First-principles data

| formula | symmetry | case | functional | remark | result |
|---|---|---|---|---|---|
| monoclinic Ga₂O₃ | - | defect pair of a beryllium dopant on a gallium site and a silicon dopant on a gallium site (BeGa–SiGa), charge 0, at a 4-fold site of Ga, C1 symmetry, atom: the defect's Be, with 4 O as neighbours | DFT (r2SCAN) | - | on-site IFC along the stiffest principal axis (rest of the lattice fixed) 13.4 eV/Å²; intermediate principal value of the onsite force-constant tensor Φii (all other atoms clamped) 10.8 eV/Å²; minimum principal value of the onsite force-constant tensor Φii (all other atoms clamped) 7.85 eV/Å² |
| cubic RhAl | Pm-3m, #221 | interstitial helium (Heᵢ), lowest-energy site, relative to He gas | RPBE on rescaled r²SCAN geometries | not checked against measurements | heat of solution without zero-point correction 5.40 eV; zero-point-corrected dissolution energy (zero-point term from r²SCAN) 5.53 eV |
| gaseous Ru(OH)F4I | - | - | ωB97M-V//ωB97X-D3(BJ) | spin-contaminated | spin multiplicity of the ground state 3 |
| α-Al₂O₃ | - | defect pair of an yttrium dopant on an aluminum site and an oxygen vacancy defect (YAl–VO), charge +2, atom: O with 3 Al at 1.78 to 1.94 Å and 1 Y at 2.18 Å, 1.8 Å from the defect | PBEsol ΔSCF on r²SCAN geometries | such values missed their lab check | ΔBE(O 1s) vs. defect-free bulk 0.78 eV |
| Al₀.₆₇Sc₀.₃₃N:Si,C (layered hexagonal, planarity enforced, Si = 2.08% of cations, C = 2.08% of anions) | - | fully relaxed Al₃₁Sc₁₆SiCN₄₇ supercell, one special quasi-random structure | r²SCAN+rVV10 | - | mean net Bader charge of Al 2.51 e; mean net Bader charge of Sc 1.87 e; mean net Bader charge of Si 2.99 e; mean net Bader charge of N -2.30 e; mean net Bader charge of C -2.61 e |
| Si dangling bond back-bonded to three C atoms near the SiO₂/4H-SiC(11-20) interface | - | 0.8 Å into the 4H-SiC from interface 1, total charge +1, reaction: Si-H + H on an anion → bare Si + H2 | HSE06 + transition-state theory with a kT/h prefactor | one path at one site in one model; the H2 is bound to the site; this method missed its lab check | log10 of the ZPE-corrected forward rate constant in s⁻¹ at 125 °C 3.0; log10 of the ZPE-corrected forward rate constant in s⁻¹ at 400 °C 7.3 |
| cubic Cu₂O | Pn-3m, #224 | defect pair of a zinc dopant on a copper site and interstitial hydrogen (Zn_{Cu}–Hᵢ), most stable geometry for each charge state | hybrid DFT (HSE06) | the supercell may bias an open shell's anisotropy; it may have changed its form; a charge isn't stable at this strain; not checked against measurements | ε(0/-1) − E_VBM at -2% (001) biaxial strain, lowest-energy orientation 2.092 eV |
| the aqueous cleavage of the Si-Si bond of Si(OH)3-Si(SiH3)2GeH3 (a cluster model of SiGe) by F⁻ | - | 3 further explicit waters, etchant at 1 mol/L, associative path | ωB97M-V/SMD//B3LYP-D4 | this method missed its lab check | ΔG‡ component at 25 °C from the electronic energy in vacuum -134.0 kJ/mol; implicit solvation term in ΔG‡ (25 °C) 85.4 kJ/mol; ZPE contribution to ΔG‡ at 25 °C 19.0 kJ/mol; finite-temperature enthalpy correction to the Gibbs free energy barrier (without ZPVE) at 25 °C -6.5 kJ/mol; −TΔS‡ at 25 °C 72.7 kJ/mol |
| a shorted capacitor of wurtzite Al0.67Sc0.33N (0001) between Mo(110) electrodes | - | 8 cation planes thick, ordered alloy with zigzag chains of the rarer cation, bcc Mo strained to fit the film, single domain, with Ti in place of the metal of the electrode's first plane at its top interface, polarized away from the top interface | LDA on r²SCAN+rVV10 geometries | the same calculation in HSE06 missed its lab check | n-type Schottky barrier with polarisation pointing away from the interface 0.34 eV; electron barrier height for polarization directed toward the interface 1.16 eV; hole SBH at the interface on the tail side of the polarization vector 2.50 eV; p-type Schottky barrier with polarisation pointing towards the interface 1.68 eV |
| P substituting for Al at the Σ5 (210)[001] symmetric tilt grain boundary in RuAl with the CsCl structure | - | solute concentration at the boundary of 1 atom/1.19 nm² | DFT-PBEsol | not checked against measurements | impurity segregation energy at the most favourable site with respect to a substitutional lattice site in bulk RuAl (negative = exothermic) -0.75 eV |
| additional F atom in a-W₂C | - | one cell, lowest-energy site, neighbours W 2.01 Å, W 2.16 Å, C 2.45 Å, zero-point energy not included | RPBE on rescaled r²SCAN geometries | not checked against measurements; a most stable site has a host atom moved to another place, and a lower one may have been missed; a learned potential made the glass | ΔE_sol per atom from F₂(g) at the lowest-energy site -1.52 eV |
| anatase-type TiO₂ with Ti-site co-doping by 1 Zn and 1 W per 16 formula units | - | stress-free Pmm2 phase, lowest-energy configuration sampled | r²SCAN+rVV10 | not checked against measurements | smallest lattice constant 3.778 angstrom; middle lattice parameter 3.788 angstrom; maximum lattice parameter 9.591 angstrom; V/f.u. 34.32 Å3; maximum ionic displacement relative to the ideal sites 0.19 angstrom |
| Al3Sc | Pm-3m | randomly placed Ag atoms on Al sites, 12.0 per 100 lattice sites, or 16% of the Al sites | DFT-PBEsol | - | typical Ag–Ag NN distance 2.94 angstrom; typical nearest-neighbor distance from Ag to Sc 2.91 angstrom; typical nearest-neighbor distance from Ag to Al 2.83 angstrom; typical Sc–Sc NN distance 3.99 angstrom; typical nearest-neighbor distance from Sc to Al 2.84 angstrom; typical Al–Al NN distance 2.86 angstrom |
| gaseous Ta(NEtMe)2 | - | name: bis(ethylmethylamido)tantalum | G0W0@ωB97X-D3(BJ)//ωB97X-D3(BJ) | not checked against measurements | binding energy of occupied level 19 counted down from the HOMO, degenerate levels counted once 24.0 eV; binding energy of occupied level 20 counted down from the HOMO, degenerate levels counted once 27.3 eV |
| the aqueous oxidation of the Ga-P bond of Ga(OH)2(H2O)-PH2 (a cluster model of GaP) by H2O2 | - | no further explicit waters, etchant at 1 mol/L, an alternative to the lowest path found, multistep oxidation | ωB97M-V/SMD//B3LYP-D4 | this method missed its lab check; probably too high, as this functional overestimates saddles with a long O-O bond; the metal has fewer neighbors than in many solids, so may react far more easily than its film; the metal may hold too few waters; ωB97M-V's barriers on metals are below measured ones | Δ‡G at 25 °C (greatest increase from the reactants or any preceding local minimum) 99.6 kJ/mol |
| Mo(110) with no preadsorbed species | - | band of the Mo-B stretch of B bonded to two Cl and three Mo (mixed with the B-Cl stretch of Cl bonded to B and two Mo; one mode per cell) at the reacting site after the step BCl3 → BCl2* + Cl*, computational cell 1.1 nm² in area | rev-vdW-DF2 | not checked against measurements; the product may have lower forms | infrared intensity per cell for polarization perpendicular to the surface 0.3 km/mol |